## MoTa7 in I4/mmm
DFT-PBEsol results
electronic density of states near the Fermi level (within about 0.2 eV): 1.186 states/eV per atom

## TiWS2Se2 in P-3m1
SCAN+rVV10 results
electronic density of states near the Fermi level (within about 0.2 eV): 0.293 states/eV per atom